Calculated properties

* NbS8Ta2W (Pmm2, orthorhombic), point defect W_Ta[0] (site 1 of 2), vs. pure elements, 24 atoms/cell: LDA (remark: doubtful: it includes the strain energy of another functional's geometry) defect formation energy 0.78 eV
* Ba5Sb3 (P6_3/mcm, hexagonal), point defect Sb_i[0], 32-atom simulation cell, Sb-rich chemical potentials: GGA-PBEsol defect formation energy -1.27 eV
* Sr2Rh4CuSb3 (P-4m2), neutral Sr vacancy, 30-atom cell, from the pure elements: HSE06 (remark: doubtful: it includes the strain energy of another functional's geometry) defect formation energy 3.53 eV
* Mn3Ta (P3m1, trigonal), point defect Vac_Mn[0] (site 2 of 5), 36-atom simulation cell, Ta-rich chemical potentials: GGA-PBEsol (remark: not the ground state) defect formation energy 2.55 eV
* Ge2Nb5Sn (Fmmm, orthorhombic), point defect Vac_Ge[0] (site 1 of 2), vs. pure elements, 32 atoms/cell: HSE06 (remark: doubtful: it includes the strain energy of another functional's geometry) defect formation energy 3.11 eV
* Al2CNSc6 (Fm-3m, cubic), point defect Vac_Al[0], vs. pure elements, 40 atoms/cell: PET-MAD-S 1.6 (machine-learned potential) defect formation energy 2.89 eV
* As3Sb2Sc6Te (C2/m, monoclinic), point defect Sc_i[0], vs. pure elements, 36 atoms/cell: HSE06 (remark: doubtful: it includes the strain energy of another functional's geometry) defect formation energy 3.53 eV
* In7GaP6As2 (Pm), neutral As-on-P antisite (site 1 of 6), 32-atom cell, from the pure elements: r²SCAN+D3(BJ) defect formation energy 0.07 eV
* AgCu7 (Cmmm, orthorhombic), point defect C_i[0], 32-atom simulation cell, Cu-rich chemical potentials: r²SCAN defect formation energy 2.24 eV
* FeRuTe4 (P2/m, monoclinic), point defect Vac_Ru[0], vs. pure elements, 24 atoms/cell: r²SCAN (remark: doubtful) defect formation energy 1.87 eV
* Bi2InSe4I (C2/m), neutral In-on-Bi antisite, 24-atom cell, from the pure elements: WC (remark: doubtful: it includes the strain energy of another functional's geometry) defect formation energy 0.26 eV
* As2Ga3InN2 (Pm, monoclinic), point defect Vac_Ga[0] (site 1 of 3), vs. pure elements, 32 atoms/cell: r²SCAN defect formation energy 2.05 eV